Calculated properties

Formula	Symmetry	Case	Method	Remark	DOS within ~0.2 eV of E_F [states/eV per atom]
(110)-oriented monoclinic Ag2 Cu1 In4 surface	C2/m	12.2 Å thick film	PBEsol	doubtful	0.429
rhombohedral S1 Sc4	R-3m	-	HSE06	-	0.968